Simulation summary

| Compound | Case | Functional | Remark | Height relative to the topmost heavy atom of the surface before adsorption [Å] |
|---|---|---|---|---|
| CoSi₂(111) without adsorbates, its outer trilayer consisting of one Co plane between two Si planes | O atom (in C4CoO4; bonded to C; O-C 1.18 Å) of reacted Co2(CO)8 (split into 2 × C4CoO4 (on Co and Si)), adsorption density 0.91 nm⁻² | r2SCAN+rVV10 | other products may be lower | 2.3 |
| dimerized Si(100) (2×1) fully covered by OH/H pairs, one per dimer, with the OH groups in line along one side of the row | N atom (bonded to 2 C and Ta; N-C 1.45 Å, N-Ta 2.06 Å; one of 4 alike) of intact adsorbed Ta(NMe2)5, adsorption density 0.85 nm⁻² | r2SCAN+rVV10 | - | 2.5 |
| α-cristobalite SiO₂(101) surface with 4.9 single silanol groups per nm² | Hf atom (in Cl2H3HfN2; bonded to 2 N and 2 Cl, and to 2 O of the surface) of the adsorbed product of the step O-HfCl3* + N2H4 → O-HfCl2(NHNH2)* + HCl (earlier: HfCl4 binds at O-H and loses Cl as HCl), adsorption density 0.61 nm⁻² | r2SCAN+rVV10 | the product may have lower forms | 1.2 |
| bare Mo(110) slab | Cl atom (in Cl3Ti; bonded to Ti, and to 2 Mo of the surface; Cl-Ti 2.46 Å, Cl-surface Mo 2.56 to 2.87 Å) of the adsorbed product of the step TiCl4 → TiCl3* + Cl*, adsorption density 0.89 nm⁻² | r2SCAN+rVV10 | the product may have lower forms | 2.3 |